Simulation summary

compound & space group & system & functional & result \\
\hline
SrCu$_{2}$O$_{3}$ & Cmmm, No. 65 & hydrogen at the oxygen position (H$_{O}$) (6-fold site), on 1 of 18 sublattice sites & r²SCAN & density of states N(E) averaged over approximately E$_{F}$ ± 0.4 eV 0.294 states/eV per atom \\
NaAgF$_{2}$(100) surface & R$\bar{3}$m, No. 166 & 13.6 Å thick layer & HISS+SOC & calculated E$_{g}$ (direct) 4.468 eV \\